Calculated properties

HSE06 predicts that an O vacancy near the interface of HfO₂/SiO₂ on Si(001) (lower Si(001) face, interface 4 with a-SiO₂, site 0.9 Å into the SiO₂, bonded to 2 Si) (remark: one site in one model; shallow levels aren't counted) has a charge state of lowest formation energy over the whole Si band gap of 0.00 e.
HSE06 on r²SCAN geometries gives an O atom (bonded to 2 In, 1 Ga and 1 Zn; 3.41 Å from the defect) at an O vacancy holding one H (charge -1; as H on metal; the missing O was bonded to 1 In, 1 Ga and 1 Zn; nearest metals Zn at 1.6 Å, Ga at 2.0 Å, In at 2.5 Å, Ga at 3.2 Å and Zn at 3.7 Å) in amorphous InGaZnO4 of low density (4.75 g/cm³) (remark: such values missed their lab check; a learned potential made the glass; metals trap two of the electrons, and in HSE06 such forms are almost never as stable as charge +1) an electric quadrupole coupling constant C_Q of the O-17 nucleus of -3.35 MHz.